DFT results

oxygen atom at a regular site near the amorphous HfO2/amorphous InGa3Zn2O8 interface (3.4 Å into the amorphous HfO2 from interface 1, total charge +1, reaction: O-H → H on another O, sought towards the channel's middle) was studied in HISS + transition-state theory with a kT/h prefactor (remark: one path at one site in one model; an end point may not be fully relaxed; may include a change elsewhere in the stack; not checked against measurements), where its order of magnitude, log10(k/s⁻¹), of the forward rate with zero-point vibrational energy correction at 125 °C equals 5.4 and its order of magnitude, log10(k/s⁻¹), of the forward rate with zero-point vibrational energy correction at 400 °C equals 8.7.
Within r2SCAN + transition-state theory with a kT/h prefactor, a Si dangling bond (backed by three Si, a model of the Pb1 centre) near the interface of Si(001) surface covered with Si4O5N2 (1.0 Å into the Si from interface 2, total charge -1, reaction: Si-H + H in a bond of the channel → bare Si + H2) (remark: one path at one site in one model; the bonds that change differ from those named; the same calculation in HSE06 missed its lab check) is found to have an order of magnitude, log10(k/s⁻¹), of the forward rate with zero-point vibrational energy correction at 125 °C of -2.1, an order of magnitude, log10(k/s⁻¹), of the forward rate with zero-point vibrational energy correction at 400 °C of 4.2, a log10 of the reverse-reaction rate per second with zero-point vibrational energy correction, 125 °C of 8.3 and a log10 of the reverse-reaction rate per second with zero-point vibrational energy correction, 400 °C of 10.4.
Within HISS + transition-state theory with a kT/h prefactor, a-HfO2/a-InGaZn4O7 interface with a nearby oxygen vacancy (5.5 Å into the amorphous HfO2 from interface 2, total charge +1, reaction: H in the O vacancy → the vacancy + H on a nearby anion) (remark: one path at one site in one model; may include a change elsewhere in the stack; not checked against measurements) is found to have an order of magnitude, log10(k/s⁻¹), of the forward rate with zero-point vibrational energy correction at 125 °C of -21.7 and an order of magnitude, log10(k/s⁻¹), of the forward rate with zero-point vibrational energy correction at 400 °C of -7.3.
a dangling bond of N3≡Si• type near the Si3N4 interface with both polar faces of GaN (1.0 Å into the amorphous Si3N4 from interface 2, the N face, (000-1), of GaN against Si3N4, total charge 0, reaction: Si-H + H′2 → Si-H′ + HH′) was studied in r2SCAN + transition-state theory with a kT/h prefactor (remark: one path at one site in one model; not checked against measurements), where its order of magnitude, log10(k/s⁻¹), of the forward rate with zero-point vibrational energy correction at 125 °C equals -8.5, its order of magnitude, log10(k/s⁻¹), of the forward rate with zero-point vibrational energy correction at 400 °C equals 0.5, its log10 of the reverse-reaction rate per second with zero-point vibrational energy correction, 125 °C equals -17.9 and its log10 of the reverse-reaction rate per second with zero-point vibrational energy correction, 400 °C equals -5.1.
an N dangling bond (backed by two Si and one Al) near the interface of Si3N4 on the polar faces of Al0.25Ga0.75N (1.2 Å into the amorphous Si3N4 from interface 1, the metal face, (0001), of Al0.25Ga0.75N against Si3N4, total charge 0, reaction: N-H + H′2 → N-H′ + HH′) was studied in HISS + transition-state theory with a kT/h prefactor (remark: one path at one site in one model; an end point may not be fully relaxed; more than one step, with one saddle converged; not checked against measurements), where its order of magnitude, log10(k/s⁻¹), of the forward rate with zero-point vibrational energy correction at 125 °C equals -2.1 and its order of magnitude, log10(k/s⁻¹), of the forward rate with zero-point vibrational energy correction at 400 °C equals 4.3.
Within r2SCAN + transition-state theory with a kT/h prefactor, a Si dangling bond with three Si back-bonds near the SiO2/Si0.75Ge0.25(001) interface, the Si0.75Ge0.25 strained to Si (0.8 Å into the Si0.75Ge0.25 from interface 2, total charge 0, reaction: Si-H → bare Si + H on a nearby anion) (remark: one path at one site in one model; the same calculation in HSE06 missed its lab check) is found to have an order of magnitude, log10(k/s⁻¹), of the forward rate with zero-point vibrational energy correction at 125 °C of -21.9 and an order of magnitude, log10(k/s⁻¹), of the forward rate with zero-point vibrational energy correction at 400 °C of -7.5.
Within r2SCAN+rVV10 + transition-state theory with a kT/h prefactor, a regular Si-N bond near the interface of nitrided SiO2 on 4H-SiC(11-20) (0.8 Å into the 4H-SiC from interface 1, total charge 0, reaction: among the atoms of Si-N + HF, a step that breaks F-H and forms Si-F and N-H) (remark: one path at one site in one model; a more direct path may be much lower; not checked against measurements) is found to have an order of magnitude, log10(k/s⁻¹), of the forward rate with zero-point vibrational energy correction at 125 °C of -5.2, an order of magnitude, log10(k/s⁻¹), of the forward rate with zero-point vibrational energy correction at 400 °C of 2.4, a log10 of the reverse-reaction rate per second with zero-point vibrational energy correction, 125 °C of 0.9 and a log10 of the reverse-reaction rate per second with zero-point vibrational energy correction, 400 °C of 6.0.
Si dangling bond with two Si and one O back bonds near the interface of Si(001) with a HfO2/SiO2 stack (0.6 Å into the Si from interface 1, the upper (001) face of Si against SiO2, total charge 0, reaction: Si• + H2O → Si-OH + H) was studied in RPBE + transition-state theory with a kT/h prefactor (remark: one path at one site in one model; the released atom ends up bonded, not free; an end point may not be fully relaxed; not checked against measurements), where its order of magnitude, log10(k/s⁻¹), of the forward rate with zero-point vibrational energy correction at 125 °C equals -9.4, its order of magnitude, log10(k/s⁻¹), of the forward rate with zero-point vibrational energy correction at 400 °C equals 0.0, its log10 of the reverse-reaction rate per second with zero-point vibrational energy correction, 125 °C equals 6.2 and its log10 of the reverse-reaction rate per second with zero-point vibrational energy correction, 400 °C equals 9.2.
a-HfO2/a-Al2O3 interface with a nearby oxygen vacancy (0.1 Å into the amorphous Al2O3 from interface 1, total charge +1, reaction: H in the O vacancy → the vacancy + H on a nearby anion) was studied in r2SCAN + transition-state theory with a kT/h prefactor (remark: one path at one site in one model; not checked against measurements), where its order of magnitude, log10(k/s⁻¹), of the forward rate with zero-point vibrational energy correction at 125 °C equals -18.1 and its order of magnitude, log10(k/s⁻¹), of the forward rate with zero-point vibrational energy correction at 400 °C equals -5.2.
oxygen atom at a regular site near the amorphous SiO2/amorphous InGaZnO4 interface (3.2 Å into the amorphous SiO2 from interface 1, total charge +1, reaction: O-H → H on another O, sought towards the channel's middle) was studied in HSE06 + transition-state theory with a kT/h prefactor (remark: one path at one site in one model; may include a change elsewhere in the stack; not checked against measurements), where its order of magnitude, log10(k/s⁻¹), of the forward rate with zero-point vibrational energy correction at 125 °C equals 4.6, its order of magnitude, log10(k/s⁻¹), of the forward rate with zero-point vibrational energy correction at 400 °C equals 8.2, its log10 of the reverse-reaction rate per second with zero-point vibrational energy correction, 125 °C equals -10.1 and its log10 of the reverse-reaction rate per second with zero-point vibrational energy correction, 400 °C equals -0.5.
Within r2SCAN + transition-state theory with a kT/h prefactor, a Si dangling bond (back-bonded to two Ge and one Si) near the HfO2/SiO2/Si0.75Ge0.25(001) interface with Si0.75Ge0.25 strained to Si (0.6 Å into the Si0.75Ge0.25 from interface 4, the lower (001) face of Si0.75Ge0.25 against SiO2, total charge 0, reaction: Si-H → bare Si + H on a nearby anion) (remark: one path at one site in one model; the same calculation in HSE06 missed its lab check) is found to have an order of magnitude, log10(k/s⁻¹), of the forward rate with zero-point vibrational energy correction at 125 °C of -17.3 and an order of magnitude, log10(k/s⁻¹), of the forward rate with zero-point vibrational energy correction at 400 °C of -4.7.
Within HSE06 + transition-state theory with a kT/h prefactor, a regular arsenic-arsenic bond near the interface of Al2O3 with the arsenic-terminated (001) face of In0.5Ga0.5As (1.2 Å into the In0.5Ga0.5As from interface 2, the lower As-terminated (001) face of In0.5Ga0.5As against Al2O3, total charge 0, reaction: As-As + H2 → As-H + H-As) (remark: one path at one site in one model; a higher saddle may be missing; more than one step, with one saddle converged; not checked against measurements) is found to have an order of magnitude, log10(k/s⁻¹), of the forward rate with zero-point vibrational energy correction at 125 °C of 1.9, an order of magnitude, log10(k/s⁻¹), of the forward rate with zero-point vibrational energy correction at 400 °C of 6.6, a log10 of the reverse-reaction rate per second with zero-point vibrational energy correction, 125 °C of 1.3 and a log10 of the reverse-reaction rate per second with zero-point vibrational energy correction, 400 °C of 6.3.